DFT results

## a-In-Ga-O (cation ratio In:Ga = 2:1), In atom (bonded to 5 O and 1 H; to 6 O without the defect; 1.84 Å from the defect) at an O vacancy holding one H (charge -1; as H on metal; the missing O was bonded to 2 In and 1 Ga; nearest metals Ga at 1.6 Å, In at 1.9 Å, In at 2.4 Å, In at 3.1 Å and Ga at 3.1 Å)
r²SCAN results
remark: not checked against measurements; a learned potential made the glass; metals trap two of the electrons, and in HSE06 such forms are almost never as stable as charge +1; without the cell's charged background, about 0.2 eV higher per unit of positive charge; with the core hole its sign may differ
initial-state In 1s binding-energy shift (relative to its element's mean in the defect-free film): 0.21 eV
initial-state In 1s binding-energy shift (relative to the same atom without the defect): 0.22 eV

## a-In-Zn-O (cation ratio In:Zn = 5:1), In atom (bonded to 5 O; 2.58 Å from the defect) at interstitial H (charge +1; as a hydroxyl; nearest metals In at 2.6 Å, In at 2.7 Å, In at 2.8 Å, In at 2.9 Å and In at 3.1 Å)
r²SCAN results
remark: not checked against measurements; a learned potential made the glass; without the cell's charged background, about 0.2 eV higher per unit of positive charge; with the core hole its sign may differ
initial-state In 1s binding-energy shift (relative to its element's mean in the defect-free film): 0.59 eV
initial-state In 1s binding-energy shift (relative to the same atom without the defect): 0.31 eV

## a-In-Ga-O (cation ratio In:Ga = 1:1), In atom (bonded to 5 O; 3.95 Å from the defect) at interstitial H (charge -1; as H on metal; nearest metals Ga at 1.5 Å, Ga at 2.6 Å, Ga at 2.9 Å, In at 2.9 Å and Ga at 3.0 Å)
r²SCAN results
remark: not checked against measurements; a learned potential made the glass; usually not the lowest form at this charge; includes a lasting rearrangement of the glass; without the cell's charged background, about 0.2 eV higher per unit of positive charge; with the core hole its sign may differ
initial-state In 1s binding-energy shift (relative to its element's mean in the defect-free film): -0.18 eV
initial-state In 1s binding-energy shift (relative to the same atom without the defect): -0.01 eV

## amorphous phase of In-Ga-Zn-O with 3:1:1 cation stoichiometry, In atom (bonded to 6 O; 2.70 Å from the defect) at an O vacancy with one H 2.2 Å away (charge -1; as H on metal; the missing O was bonded to 4 In; the metals nearest to the vacant site are In at 1.8 Å, In at 2.0 Å, In at 2.4 Å, In at 2.6 Å and In at 3.7 Å)
r²SCAN results
remark: not checked against measurements; a learned potential made the glass; it may ionize in a larger cell; metals trap two of the electrons, and in HSE06 such forms are almost never as stable as charge +1; without the cell's charged background, about 0.2 eV higher per unit of positive charge; with the core hole its sign may differ
initial-state In 1s binding-energy shift (relative to its element's mean in the defect-free film): -0.36 eV
initial-state In 1s binding-energy shift (relative to the same atom without the defect): 0.08 eV

## amorphous In-Ga-Zn oxide (In:Ga:Zn = 2:3:1), In atom (bonded to 5 O; to 4 O without the defect; 3.87 Å from the defect) at an O vacancy (charge +2; the missing O was bonded to 1 In and 2 Ga; nearest metals Ga at 1.9 Å, Ga at 2.3 Å, In at 2.5 Å, In at 3.0 Å and Ga at 3.2 Å)
r²SCAN results
remark: not checked against measurements; a learned potential made the glass; without the cell's charged background, about 0.2 eV higher per unit of positive charge; with the core hole its sign may differ
initial-state In 1s binding-energy shift (relative to its element's mean in the defect-free film): 0.38 eV
initial-state In 1s binding-energy shift (relative to the same atom without the defect): 0.20 eV

## amorphous phase of In-Ga-Zn-O with 3:2:1 cation stoichiometry, In atom (bonded to 7 O; to 6 O without the defect; 1.92 Å from the defect) at an O vacancy with one H 6.8 Å away (charge +1; as H on metal; the missing O was bonded to 2 In, 1 Ga and 1 Zn; the metals nearest to the vacant site are Zn at 1.9 Å, In at 1.9 Å, Ga at 2.3 Å, In at 2.5 Å and In at 3.4 Å)
r²SCAN results
remark: not checked against measurements; a learned potential made the glass; includes a lasting rearrangement of the glass; without the cell's charged background, about 0.2 eV higher per unit of positive charge; with the core hole its sign may differ
initial-state In 1s binding-energy shift (relative to its element's mean in the defect-free film): -0.14 eV
initial-state In 1s binding-energy shift (relative to the same atom without the defect): 0.06 eV

## a-In-Zn-O (cation ratio In:Zn = 2:1), In atom (bonded to 6 O; to 5 O without the defect; 3.44 Å from the defect) at an O vacancy holding two H (charge 0; as two H on metals; the missing O was bonded to 1 In and 2 Zn; nearest metals Zn at 2.0 Å, In at 2.1 Å, Zn at 2.3 Å, In at 3.4 Å and In at 3.4 Å)
r²SCAN results
remark: not checked against measurements; a learned potential made the glass; with the core hole its sign may differ
initial-state In 1s binding-energy shift (relative to its element's mean in the defect-free film): 0.36 eV
initial-state In 1s binding-energy shift (relative to the same atom without the defect): -0.06 eV

## InGaZnO4 in the amorphous state, In atom (bonded to 6 O; 3.49 Å from the defect) at an O vacancy holding one H (charge -1; as H on metal; the missing O was bonded to 2 In, 1 Ga and 1 Zn; nearest metals In at 1.8 Å, Zn at 1.9 Å, Ga at 2.3 Å, In at 2.6 Å and Zn at 3.0 Å)
r²SCAN results
remark: not checked against measurements; a learned potential made the glass; it may ionize in a larger cell; metals trap two of the electrons, and in HSE06 such forms are almost never as stable as charge +1; without the cell's charged background, about 0.2 eV higher per unit of positive charge; with the core hole its sign may differ
initial-state In 1s binding-energy shift (relative to its element's mean in the defect-free film): 0.04 eV
initial-state In 1s binding-energy shift (relative to the same atom without the defect): 0.07 eV

## a-In-Ga-O (cation ratio In:Ga = 1:2), In atom (bonded to 5 O; 3.97 Å from the defect) at interstitial H (charge +1; as a hydroxyl; nearest metals Ga at 2.6 Å, Ga at 2.6 Å, Ga at 2.7 Å, Ga at 3.1 Å and In at 3.3 Å)
r²SCAN results
remark: not checked against measurements; a learned potential made the glass; includes a lasting rearrangement of the glass; without the cell's charged background, about 0.2 eV higher per unit of positive charge; with the core hole its sign may differ
initial-state In 1s binding-energy shift (relative to its element's mean in the defect-free film): 0.27 eV
initial-state In 1s binding-energy shift (relative to the same atom without the defect): 0.13 eV

## a-In-Zn-O (cation ratio In:Zn = 1:2), In atom (bonded to 4 O; 3.42 Å from the defect) at interstitial H (charge -1; as H on metal; nearest metals Zn at 1.6 Å, In at 2.2 Å, Zn at 2.4 Å, In at 3.1 Å and Zn at 3.1 Å)
r²SCAN results
remark: not checked against measurements; a learned potential made the glass; usually not the lowest form at this charge; without the cell's charged background, about 0.2 eV higher per unit of positive charge; with the core hole its sign may differ
initial-state In 1s binding-energy shift (relative to its element's mean in the defect-free film): 0.40 eV
initial-state In 1s binding-energy shift (relative to the same atom without the defect): 0.01 eV

## a-In-Ga-O (cation ratio In:Ga = 3:1), In atom (bonded to 6 O; to 5 O without the defect; 3.18 Å from the defect) at interstitial H (charge -1; as H on metal; nearest metals In at 1.9 Å, In at 1.9 Å, In at 2.4 Å, In at 3.1 Å and In at 3.2 Å)
r²SCAN results
remark: not checked against measurements; a learned potential made the glass; usually not the lowest form at this charge; without the cell's charged background, about 0.2 eV higher per unit of positive charge; with the core hole its sign may differ
initial-state In 1s binding-energy shift (relative to its element's mean in the defect-free film): 0.02 eV
initial-state In 1s binding-energy shift (relative to the same atom without the defect): -0.27 eV

## amorphous phase of In-Ga-Zn-O with 4:1:1 cation stoichiometry, In atom (bonded to 5 O; 3.97 Å from the defect) at an O vacancy (charge 0; the missing O was bonded to 3 In and 2 Zn; nearest metals In at 1.5 Å, In at 2.3 Å, In at 2.4 Å, Zn at 2.4 Å and Zn at 2.5 Å)
r²SCAN results
remark: not checked against measurements; a learned potential made the glass; with the core hole its sign may differ
initial-state In 1s binding-energy shift (relative to its element's mean in the defect-free film): 0.23 eV
initial-state In 1s binding-energy shift (relative to the same atom without the defect): 0.15 eV

## In2O3 in the amorphous state, In atom (bonded to 6 O; 3.73 Å from the defect) at an O vacancy holding two H (charge 0; as two H on metals; the missing O was bonded to 3 In; nearest metals In at 2.2 Å, In at 2.3 Å, In at 2.4 Å, In at 3.2 Å and In at 3.2 Å)
r²SCAN results
remark: not checked against measurements; a learned potential made the glass; with the core hole its sign may differ
initial-state In 1s binding-energy shift (relative to its element's mean in the defect-free film): 0.10 eV
initial-state In 1s binding-energy shift (relative to the same atom without the defect): -0.04 eV

## amorphous In-Ga-Zn oxide (In:Ga:Zn = 2:1:3), In atom (bonded to 6 O; 3.60 Å from the defect) at an O vacancy holding one H (charge -1; as H on metal; the missing O was bonded to 2 In and 2 Zn; nearest metals Zn at 1.5 Å, In at 1.7 Å, Zn at 2.1 Å, In at 2.5 Å and In at 3.5 Å)
r²SCAN results
remark: not checked against measurements; a learned potential made the glass; it may ionize in a larger cell; metals trap two of the electrons, and in HSE06 such forms are almost never as stable as charge +1; without the cell's charged background, about 0.2 eV higher per unit of positive charge; with the core hole its sign may differ
initial-state In 1s binding-energy shift (relative to its element's mean in the defect-free film): -0.37 eV
initial-state In 1s binding-energy shift (relative to the same atom without the defect): -0.05 eV

## amorphous phase of In-Ga-Zn-O with 1:1:4 cation stoichiometry, In atom (bonded to 5 O; to 6 O without the defect; 3.49 Å from the defect) at interstitial H (charge -1; as a hydroxyl; nearest metals Zn at 2.4 Å, Ga at 2.6 Å, Zn at 2.6 Å, Ga at 2.7 Å and Zn at 2.8 Å)
r²SCAN results
remark: not checked against measurements; a learned potential made the glass; the structure isn't a minimum in HSE06; it may ionize in a larger cell; metals trap two of the electrons, and in HSE06 such forms are almost never as stable as charge +1; includes a lasting rearrangement of the glass; without the cell's charged background, about 0.2 eV higher per unit of positive charge; with the core hole its sign may differ
initial-state In 1s binding-energy shift (relative to its element's mean in the defect-free film): -0.06 eV
initial-state In 1s binding-energy shift (relative to the same atom without the defect): 0.14 eV

## amorphous phase of In-Ga-Zn-O with 1:1:2 cation stoichiometry, In atom (with a share of the trapped electrons; neighbours O at 2.22, 2.26 and 2.29 Å; H at 2.09 Å; nearest metal Zn at 2.74 Å; 2.09 Å from the defect) at an O vacancy holding one H (charge -1; as H on metal; the missing O was bonded to 1 In, 1 Ga and 1 Zn; nearest metals Ga at 1.7 Å, In at 2.2 Å, Zn at 2.4 Å, Zn at 3.1 Å and Zn at 3.2 Å)
r²SCAN results
remark: not checked against measurements; a learned potential made the glass; it may ionize in a larger cell; metals trap two of the electrons, and in HSE06 such forms are almost never as stable as charge +1; without the cell's charged background, about 0.2 eV higher per unit of positive charge; with the core hole its sign may differ
initial-state In 1s binding-energy shift (relative to its element's mean in the defect-free film): 0.14 eV
initial-state In 1s binding-energy shift (relative to the same atom without the defect): 0.20 eV

## amorphous phase of In-Ga-Zn-O with 3:1:2 cation stoichiometry, In atom (bonded to 6 O; 3.62 Å from the defect) at an O vacancy (charge 0; the missing O was bonded to 3 In and 1 Ga; nearest metals In at 1.5 Å, Ga at 1.8 Å, In at 2.3 Å, In at 2.4 Å and Zn at 3.0 Å)
r²SCAN results
remark: not checked against measurements; a learned potential made the glass; it may ionize in a larger cell; with the core hole its sign may differ
initial-state In 1s binding-energy shift (relative to its element's mean in the defect-free film): 0.16 eV
initial-state In 1s binding-energy shift (relative to the same atom without the defect): 0.09 eV

## amorphous phase of In-Ga-Zn-O with 5:1:6 cation stoichiometry, In atom (with a share of the trapped electrons; neighbours O at 2.07, 2.17 and 2.18 Å; nearest metal In at 2.89 Å; 1.57 Å from the defect) at an O vacancy with one H 2.6 Å away (charge -1; as H on metal; the missing O was bonded to 2 In and 2 Zn; the metals nearest to the vacant site are In at 1.6 Å, In at 1.9 Å, Zn at 2.6 Å, Zn at 2.7 Å and Zn at 2.9 Å)
r²SCAN results
remark: not checked against measurements; a learned potential made the glass; it may ionize in a larger cell; metals trap two of the electrons, and in HSE06 such forms are almost never as stable as charge +1; without the cell's charged background, about 0.2 eV higher per unit of positive charge; with the core hole its sign may differ
initial-state In 1s binding-energy shift (relative to its element's mean in the defect-free film): -0.03 eV
initial-state In 1s binding-energy shift (relative to the same atom without the defect): 0.28 eV

## a-In-Zn-O (cation ratio In:Zn = 1:1), In atom (bonded to 5 O; to 4 O without the defect; 2.76 Å from the defect) at interstitial H (charge -1; as a hydroxyl; nearest metals Zn at 2.3 Å, Zn at 2.5 Å, In at 2.8 Å, Zn at 3.3 Å and In at 3.3 Å)
r²SCAN results
remark: not checked against measurements; a learned potential made the glass; it may ionize in a larger cell; metals trap two of the electrons, and in HSE06 such forms are almost never as stable as charge +1; without the cell's charged background, about 0.2 eV higher per unit of positive charge; with the core hole its sign may differ
initial-state In 1s binding-energy shift (relative to its element's mean in the defect-free film): 0.21 eV
initial-state In 1s binding-energy shift (relative to the same atom without the defect): -0.27 eV

## amorphous phase of In-Ga-Zn-O with 5:1:3 cation stoichiometry, In atom (bonded to 6 O; to 5 O without the defect; 3.89 Å from the defect) at an O vacancy holding two H (charge +2; as one H on metal and a hydroxyl; the missing O was bonded to 2 In and 2 Zn; nearest metals In at 1.9 Å, Zn at 2.1 Å, Zn at 2.2 Å, In at 2.6 Å and Zn at 3.7 Å)
r²SCAN results
remark: not checked against measurements; a learned potential made the glass; without the cell's charged background, about 0.2 eV higher per unit of positive charge; with the core hole its sign may differ
initial-state In 1s binding-energy shift (relative to its element's mean in the defect-free film): 0.28 eV
initial-state In 1s binding-energy shift (relative to the same atom without the defect): 0.10 eV

## amorphous In-Ga-Zn oxide (In:Ga:Zn = 2:1:1), In atom (bonded to 5 O; to 6 O without the defect; 2.52 Å from the defect) at an O vacancy (charge +2; the missing O was bonded to 3 In and 1 Ga; nearest metals In at 2.2 Å, In at 2.3 Å, Ga at 2.4 Å, In at 2.5 Å and In at 3.3 Å)
r²SCAN results
remark: not checked against measurements; a learned potential made the glass; without the cell's charged background, about 0.2 eV higher per unit of positive charge; with the core hole its sign may differ
initial-state In 1s binding-energy shift (relative to its element's mean in the defect-free film): 0.45 eV
initial-state In 1s binding-energy shift (relative to the same atom without the defect): 0.19 eV

## a-In-Zn-O (cation ratio In:Zn = 1:3), In atom (bonded to 6 O; to 5 O without the defect; 2.70 Å from the defect) at interstitial H (charge -1; as a hydroxyl; nearest metals In at 2.6 Å, Zn at 2.7 Å, In at 2.7 Å, Zn at 2.9 Å and Zn at 2.9 Å)
r²SCAN results
remark: not checked against measurements; a learned potential made the glass; it may ionize in a larger cell; metals trap two of the electrons, and in HSE06 such forms are almost never as stable as charge +1; includes a lasting rearrangement of the glass; without the cell's charged background, about 0.2 eV higher per unit of positive charge; with the core hole its sign may differ
initial-state In 1s binding-energy shift (relative to its element's mean in the defect-free film): 0.04 eV
initial-state In 1s binding-energy shift (relative to the same atom without the defect): 0.16 eV

## a-In-Ga-O (cation ratio In:Ga = 1:5), In atom (bonded to 6 O; to 5 O without the defect; 3.66 Å from the defect) at an O vacancy (charge +2; the missing O was bonded to 3 Ga; nearest metals Ga at 1.8 Å, Ga at 1.9 Å, Ga at 3.3 Å, Ga at 3.5 Å and Ga at 3.6 Å)
r²SCAN results
remark: not checked against measurements; a learned potential made the glass; includes a lasting rearrangement of the glass; without the cell's charged background, about 0.2 eV higher per unit of positive charge; with the core hole its sign may differ
initial-state In 1s binding-energy shift (relative to its element's mean in the defect-free film): -0.03 eV
initial-state In 1s binding-energy shift (relative to the same atom without the defect): -0.22 eV